With PBEsol on HSE06 geometries, we obtain for vanadium (V, which isn't a vacancy) on Zr's site in monoclinic ZrO2 (P21/c) (charge -1, spin 1, about C1 symmetry, nucleus: Zr with 7 O at 2.08 to 2.27 Å, 3.42 Å from the atom with the most spin) (remark: hardly checked against measurements for such a metal; the isotropic part is numerically unsure by about 3 MHz; the isotropic part lacks core polarization) a ⁹¹Zr isotropic hyperfine coupling constant of -3.39 MHz.
Calculations on the complex formed by Sr at the Hf position and C at the O position in ordered Hf0.5Zr0.5O2 (Pc, monoclinic) (polar orthorhombic phase, Hf and Zr in alternate (001) planes, charge -1, spin 1/2, on the O site with 2 Hf and 1 Zr at a mean 2.11 Å, about C1 symmetry, nucleus: Zr with 7 O at 2.05 to 2.30 Å, 3.55 Å from the atom with the most spin) with r2SCAN on HSE06 geometries (remark: the isotropic part is numerically unsure by about 3 MHz; the isotropic part lacks core polarization; in a test radical the isotropic part was over 25% off the all-electron value) yield a ⁹¹Zr isotropic hyperfine coupling constant of -5.06 MHz.